First-principles data

Ca2PtZn3Ga4 (P-4m2), Sr substituting for Ca, 1 in 8 by GGA-PBEsol => substitution energy 0.01 eV
Ta4Ti2SnPb (C2) by SevenNet-0 (machine-learned potential) => B_0 152 GPa
Pd5CuIn4 (P4/mmm), (110) surface, 9.1 Å thick film by GGA-PBEsol (remark: doubtful) => mean density of states in a window of roughly ±0.2 eV centred on E_F 0.468 states/eV per atom
LuTaO4 (C2/m) by MACE-MPA-0 (machine-learned potential) => VRH shear modulus G 49.21 GPa, Young's modulus (Voigt–Reuss–Hill average) 133.3 GPa, ν (Hill average) 0.354, longitudinal wave velocity of the polycrystalline aggregate 5.302 km/s, v_t (polycrystal) 2.520 km/s, elastic Debye temperature θ_D 342.2 K
CuAg3Au4O8 (Pm) by rev-vdW-DF2 => mean density of states in a window of roughly ±0.4 eV centred on E_F 0.315 states/eV per atom, excess enthalpy over a mechanical mixture of P21/m AgAuO2 and P21/m CuAuO2 14.86 meV atom⁻¹
SrFeRhAs2 (I-4m2) by HSE => calculated VBM–CBM gap 0.00 eV
NaCuBrI (P3m1) by AM05 => calculated VBM–CBM gap 1.73 eV
Pd7Sn8 (P2/m) by DFT-LDA (remark: doubtful: it includes the strain energy of another functional's geometry) => enthalpy of formation -0.46 eV per atom
Ba2LaRuS3O3 (Fmm2) by r2SCAN+D3(BJ)-ATM => largest single-site spin moment (m_max) 1.600 Bohr magnetons
Hf6MnAs2 (P31m), neutral Mn-on-Hf antisite (14-fold site), 27-atom cell, from the pure elements by MACE-MPA-0 (machine-learned potential) => formation enthalpy 0.69 eV
NbF4 (I4/mmm), sheet, 2 layers by r2SCAN+rVV10 => E_vac − E_F 5.20 eV
NaSrCuF6 (P312), neutral native Cu interstitial (Cu_i), supercell size: 27 atoms by HSE (remark: doubtful) => calculated widest band gap in the vicinity of the Fermi level 2.551 eV